Computed values

HgSiSb$_2$ [I$\bar{4}$2d]
functional: r2SCAN+rVV10
shear modulus of elasticity: 26 GPa
Young's modulus E: 68 GPa

ScTeS [Cmcm]
functional: r2SCAN+rVV10
shear modulus of elasticity: 26 GPa
Young's modulus E: 67 GPa

Sc3TeI7 [P3m1]
functional: r2SCAN+rVV10
shear modulus of elasticity: 12 GPa
Young's modulus E: 28 GPa

LaPt$_2$Si$_2$ [P4/nmm]
functional: DFT-r2SCAN
shear modulus of elasticity: 57 GPa
Young's modulus E: 151 GPa

Tb$_2$Fe$_3$Al [R$\bar{3}$m]
functional: DFT-r2SCAN
shear modulus of elasticity: 53 GPa
Young's modulus E: 132 GPa

La$_4$CoSn$_8$ [Pmm2]
functional: DFT-r2SCAN
shear modulus of elasticity: 32 GPa
Young's modulus E: 81 GPa

ZnBeTe2 [P-4m2]
functional: r2SCAN+rVV10
shear modulus of elasticity: 32 GPa
Young's modulus E: 81 GPa

CaMg8Al4 [I4/mmm]
functional: DFT-r2SCAN
shear modulus of elasticity: 29 GPa
Young's modulus E: 72 GPa

Chevrel-phase Mo$_3$Te$_4$
functional: DFT-r2SCAN
shear modulus of elasticity: 15 GPa
Young's modulus E: 39 GPa

Zr$_4$RhSi [I422]
functional: DFT-r2SCAN
shear modulus of elasticity: 37 GPa
Young's modulus E: 101 GPa

Hf$_4$TaN$_4$ [I4/m]
functional: r2SCAN+rVV10
shear modulus of elasticity: 162 GPa
Young's modulus E: 404 GPa

Si$_2$Se [Pmmn]
functional: r2SCAN+rVV10
shear modulus of elasticity: 32 GPa
Young's modulus E: 76 GPa

VS (vanadium monosulfide) [P6$_3$/mmc]
functional: DFT-r2SCAN
shear modulus of elasticity: 66 GPa
Young's modulus E: 162 GPa

Sr$_2$Sn [Pnma]
functional: r2SCAN+rVV10
shear modulus of elasticity: 17 GPa
Young's modulus E: 41 GPa

InIrO$_4$ [P2$_1$/c]
functional: DFT-r2SCAN
shear modulus of elasticity: 85 GPa
Young's modulus E: 224 GPa

Hg3Te2Se [Imm2]
functional: DFT-r2SCAN
shear modulus of elasticity: 14 GPa
Young's modulus E: 37 GPa

Dy6TlSi2 [Immm]
functional: DFT-r2SCAN
shear modulus of elasticity: 38 GPa
Young's modulus E: 95 GPa

LuV$_2$O$_6$ [P$\bar{1}$]
functional: r2SCAN+U
shear modulus of elasticity: 68 GPa
Young's modulus E: 168 GPa

Ga$_4$Al$_2$O$_9$ [C2/m]
functional: DFT-r2SCAN
shear modulus of elasticity: 90 GPa
Young's modulus E: 233 GPa

Sc$_2$SiCl$_2$ [R$\bar{3}$m]
functional: r2SCAN+D4
shear modulus of elasticity: 14 GPa
Young's modulus E: 36 GPa

inverse spinel Mg2SnO4 [Imma]
functional: DFT-r2SCAN
shear modulus of elasticity: 75 GPa
Young's modulus E: 192 GPa

ScTiN$_2$ [I4$_1$/amd]
functional: DFT-r2SCAN
shear modulus of elasticity: 191 GPa
Young's modulus E: 457 GPa

WRu$_3$ [P6$_3$/mmc]
functional: DFT-r2SCAN
shear modulus of elasticity: 173 GPa
Young's modulus E: 443 GPa

Ba$_2$CaBi$_2$ [Cmc2$_1$]
functional: DFT-r2SCAN
shear modulus of elasticity: 13 GPa
Young's modulus E: 34 GPa